Simulation summary

DFT (r2SCAN) predicts that an O atom (bonded to 2 Ga and 1 Zn; 3.16 Å from the defect) at an O vacancy holding two H (charge 0; as two H on metals; the missing O was bonded to 1 Ga and 2 Zn; nearest metals Zn at 1.5 Å, Zn at 2.7 Å, Zn at 2.8 Å, Zn at 3.5 Å and Ga at 3.5 Å) in amorphous InGaZnO4 (a-InGaZnO4) (remark: not checked against measurements; a learned potential made the glass; the structure isn't a minimum in HSE06; includes a lasting rearrangement of the glass; with the core hole its sign may differ) has an initial-state contribution to the O 1s binding energy shift from the average over O atoms in the defect-free film of 0.02 eV and an initial-state contribution to the O 1s binding energy shift, referenced to the same atom with no defect present of -0.07 eV.